First-principles data

[hybrid DFT (HSE06)] ZrSiO4 (zirconium silicate) [I41/amd, #141], phosphorus–hydrogen defect pair (P_Si–H_i), charge -1, spin 1/2, about C1 symmetry (remark: this charge is never the stable one): net spin on all the H atoms = 0.00 electrons, net spin on all the O atoms = 0.21 electrons, net spin on all the P atoms = 0.01 electrons, net spin on all the Si atoms = 0.02 electrons, net spin on all the Zr atoms = 0.76 electrons